DFT results

GaSn₂Sb in I4̄2d was studied in Boltzmann equation in r2SCAN+rVV10 (remark: without scattering by electrons; metallic, and in good metals electrons carry most of the heat; the lattice part leaves out scattering by electrons, so may be too high), where its anisotropy factor κ_lat(max)/κ_lat(min) at room temperature from the BTE with the r2SCAN meta-GGA equals 1.08, its r2SCAN BTE phonon thermal conductivity κph in the direction of poorest heat conduction at room temperature equals 11.63 W m⁻¹ K⁻¹ and its BTE-calculated mean phonon thermal conductivity κph at room temperature using the r²SCAN functional equals 12.26 W m⁻¹ K⁻¹. Within Boltzmann equation in r2SCAN, CdPo in F-43m (remark: without scattering by electrons) is found to have an anisotropy factor κ_lat(max)/κ_lat(min) at room temperature from the BTE with the r2SCAN meta-GGA of 1.00, a r2SCAN BTE phonon thermal conductivity κph in the direction of poorest heat conduction at room temperature of 3.71 W m⁻¹ K⁻¹ and a directionally averaged lattice contribution to the thermal conductivity at room temperature (DFT, r2SCAN) of 4 W m⁻¹ K⁻¹. Within Boltzmann equation in r2SCAN+rVV10, Gd₂SeI₂ in R3̄m (remark: without scattering by electrons or spins; metallic, and in good metals electrons carry most of the heat; the lattice part leaves out scattering by electrons, so may be too high) is found to have an anisotropy factor κ_lat(max)/κ_lat(min) at room temperature from the BTE with the r2SCAN meta-GGA of 4.85, a r2SCAN BTE phonon thermal conductivity κph in the direction of poorest heat conduction at room temperature of 1.03 W m⁻¹ K⁻¹ and a direction-averaged lattice thermal conductivity κL at room temperature from dispersion-corrected r2SCAN of 3.69 W m⁻¹ K⁻¹. Cu₂SiTe₃ in Cc was studied in Boltzmann equation in r2SCAN, where its anisotropy factor κ_lat(max)/κ_lat(min) at room temperature from the BTE with the r2SCAN meta-GGA equals 1.06, its r2SCAN BTE phonon thermal conductivity κph in the direction of poorest heat conduction at room temperature equals 6.12 W m⁻¹ K⁻¹, its mean phonon Γ/ω at room temperature (r2SCAN BTE) equals 1.29 % and its BTE-calculated mean phonon thermal conductivity κph at room temperature using the r²SCAN functional equals 6.25 W m⁻¹ K⁻¹. Within Boltzmann equation in r2SCAN+rVV10, TlPm₃Te₂ in C2/c (remark: without scattering by electrons; metallic, and in good metals electrons carry most of the heat; the lattice part leaves out scattering by electrons, so may be too high) is found to have an anisotropy factor κ_lat(max)/κ_lat(min) at room temperature from the BTE with the r2SCAN meta-GGA of 1.34, a r2SCAN BTE phonon thermal conductivity κph in the direction of poorest heat conduction at room temperature of 10.57 W m⁻¹ K⁻¹ and a direction-averaged lattice thermal conductivity κL at room temperature from dispersion-corrected r2SCAN of 12.2 W m⁻¹ K⁻¹. MgZn₂Te₃ in Cc was studied in Boltzmann equation in r2SCAN+rVV10, where its anisotropy factor κ_lat(max)/κ_lat(min) at room temperature from the BTE with the r2SCAN meta-GGA equals 1.12, its r2SCAN BTE phonon thermal conductivity κph in the direction of poorest heat conduction at room temperature equals 11.03 W m⁻¹ K⁻¹, its mean phonon Γ/ω at room temperature (r2SCAN BTE) equals 1.03 % and its BTE-calculated mean phonon thermal conductivity κph at room temperature using the r²SCAN functional equals 11.58 W m⁻¹ K⁻¹. CrSbS3 in Pnma was studied in Boltzmann equation in r2SCAN+rVV10 (remark: without scattering by spins), where its anisotropy factor κ_lat(max)/κ_lat(min) at room temperature from the BTE with the r2SCAN meta-GGA equals 4.89, its r2SCAN BTE phonon thermal conductivity κph in the direction of poorest heat conduction at room temperature equals 1.57 W m⁻¹ K⁻¹ and its direction-averaged lattice thermal conductivity κL at room temperature from dispersion-corrected r2SCAN equals 3.75 W m⁻¹ K⁻¹. Within Boltzmann equation in r2SCAN, monoclinic Gd₂MoO₆ (remark: without scattering by spins) is found to have an anisotropy factor κ_lat(max)/κ_lat(min) at room temperature from the BTE with the r2SCAN meta-GGA of 1.39, a r2SCAN BTE phonon thermal conductivity κph in the direction of poorest heat conduction at room temperature of 2.30 W m⁻¹ K⁻¹ and a directionally averaged lattice contribution to the thermal conductivity at room temperature (DFT, r2SCAN) of 2.6 W m⁻¹ K⁻¹. Within Boltzmann equation in r2SCAN, kesterite Cu2ZnSnSe4 in I-4 (remark: without scattering by electrons) is found to have an anisotropy factor κ_lat(max)/κ_lat(min) at room temperature from the BTE with the r2SCAN meta-GGA of 1.06, a r2SCAN BTE phonon thermal conductivity κph in the direction of poorest heat conduction at room temperature of 7.03 W m⁻¹ K⁻¹ and a BTE-calculated mean phonon thermal conductivity κph at room temperature using the r²SCAN functional of 7.17 W m⁻¹ K⁻¹. As measured, it has a thermal conductivity of 3.2 W/(m K). In₅SnSb₃Te in P1 was studied in Boltzmann equation in r2SCAN+rVV10 (remark: without scattering by electrons), where its anisotropy factor κ_lat(max)/κ_lat(min) at room temperature from the BTE with the r2SCAN meta-GGA equals 1.04, its r2SCAN BTE phonon thermal conductivity κph in the direction of poorest heat conduction at room temperature equals 5.58 W m⁻¹ K⁻¹ and its BTE-calculated mean phonon thermal conductivity κph at room temperature using the r²SCAN functional equals 5.69 W m⁻¹ K⁻¹. Within Boltzmann equation in r2SCAN+rVV10, W₅N₆ in P6₃/mcm (remark: without scattering by electrons; metallic, and in good metals electrons carry most of the heat; the lattice part leaves out scattering by electrons, so may be too high) is found to have an anisotropy factor κ_lat(max)/κ_lat(min) at room temperature from the BTE with the r2SCAN meta-GGA of 1.32, a r2SCAN BTE phonon thermal conductivity κph in the direction of poorest heat conduction at room temperature of 46.93 W m⁻¹ K⁻¹, a BTE-calculated mean phonon thermal conductivity κph at room temperature using the r²SCAN functional of 56.98 W m⁻¹ K⁻¹ and an average lattice thermal conductivity at room temperature for a grain size of 20 nm (r2SCAN+rVV10) of 10.0 W m⁻¹ K⁻¹. Cu₂HgSiSeS₃ in Cm was studied in Boltzmann equation in r2SCAN, where its anisotropy factor κ_lat(max)/κ_lat(min) at room temperature from the BTE with the r2SCAN meta-GGA equals 1.94, its r2SCAN BTE phonon thermal conductivity κph in the direction of poorest heat conduction at room temperature equals 0.81 W m⁻¹ K⁻¹, its r2SCAN average phonon linewidth-to-frequency ratio at room temperature equals 4.2 % and its BTE-calculated mean phonon thermal conductivity κph at room temperature using the r²SCAN functional equals 1.27 W m⁻¹ K⁻¹.